Computed values

Task: estimate the DFT (r2SCAN) result for N on O's site next to a vacancy of O in Si2N2O (Cmc21) (charge +1, Cs symmetry, local vibrational mode: the highest of 2, an asymmetric Si-N-Si stretch) (remark: its lab check passed, but had no case like this; the structure may be metastable in r2SCAN).
Answer: ν_harm 1353 cm⁻¹ and ν̃_harm (¹⁴N → ¹⁵N at the defect's N) 1318 cm⁻¹